Computed values

[vdW-DF-C09] WSiO4 in I41md (remark: doubtful: it includes the strain energy of another functional's geometry): ΔEf = -2.4 eV/atom